Simulation summary

Calculations on the reaction Ge-H* + Si2Cl6 → Ge-Si(SiCl3)Cl2* + HCl (ligand exchange on a hydrogen-ended surface; SiCl3 = trichlorosilyl) on Ge(100) (2×1) surface with two H per dimer, one on each dimer atom (1.28 nm² slab cell) with HSE06-D3(BJ)//r2SCAN+rVV10 (remark: not checked against measurements) yield a surface reaction barrier from the adsorbed reactant, E_act of 1.69 eV, a ΔE‡ measured from the infinitely separated reactants of 0.95 eV, a reverse reaction barrier relative to the adsorbed product state of 1.20 eV and an energetic span δE, max(E_j − E_i) with state j after state i, desorption included of 1.69 eV.
With RPBE//r2SCAN+rVV10, we obtain for the etch step (*O)2SiF2 + H2O(g) → (*O)SiF2(OH) + *OH (H2O breaking the Si-O back bond; once the site has reacted with 1 HF) on α-quartz SiO2(10-10) with 7.6 vicinal silanols per nm² (1.31 nm² cell) (remark: r2SCAN+rVV10 missed its lab check on barriers; a higher saddle may lie on the way) an E(TS) − E(adsorbed reactants) of 1.37 eV, a transition-state energy minus the sum of the isolated reactant energies of 1.04 eV and a backward activation energy E_a,b of 1.13 eV.
Calculations on the reaction B(CH3)3(g) → B(CH3)2* + CH3* (dissociative adsorption) at neighbouring atoms of two dimers in one row (bare Si and bare Si) on hydrogen-passivated (2×1) reconstruction of the silicon (001) surface, outside the reaction site (2.36 nm² slab cell) with rev-vdW-DF2//r2SCAN+rVV10 (remark: r2SCAN+rVV10 missed its lab check on barriers) yield a surface reaction barrier from the adsorbed reactant, E_act of 0.26 eV, a ΔE‡ measured from the infinitely separated reactants of -0.46 eV, a ΔE‡_rev of 1.83 eV and an overall energy barrier (largest rise from any state to a later one) of 0.26 eV.
With RPBE//r2SCAN+rVV10, we obtain for the reaction N-Zr(NEtMe)3* + NH3 → N-Zr(NH2)(NEtMe)2* + HNEtMe (co-reactant's ligand exchange; following N-H* + Zr(NEtMe)4 → N-Zr(NEtMe)3* + HNEtMe; the grafted Zr is bonded to one NH and one NH2 of the surface) on (0001) surface of β-Si3N4 covered by 6.0 NH2 and 6.0 NH per nm² (1.50 nm² slab cell) (remark: r2SCAN+rVV10 missed its lab check on barriers) a surface reaction barrier from the adsorbed reactant, E_act of 0.83 eV, a ΔE‡ measured from the infinitely separated reactants of 0.48 eV and a reverse reaction barrier relative to the adsorbed product state of 0.25 eV.